DFT results

## free-standing (112) slab of tetragonal (P42/nmc) Hf0.5Zr0.5O2 with 8 cation layers, top and bottom each with 1 replacement(s) of one O by 2 Cl per 37 Å² cell, alternating atomic layers of Hf and Zr, (hkl) in the 3.6 × 3.6 × 5.2 Å setting
r2SCAN+rVV10 results
remark: not checked against measurements; the film left that phase as it relaxed, and what it became depends on the search
mean cation Bader charge QB in cation layer 1 from the surface, averaged over the upper and lower faces: 2.60 e
mean cation Bader charge QB in cation layer 2 from the surface, averaged over the upper and lower faces: 2.65 e
mean cation Bader charge QB in cation layer 3 from the surface, averaged over the upper and lower faces: 2.67 e
mean cation Bader charge QB in cation layer 4 from the surface, averaged over the upper and lower faces: 2.67 e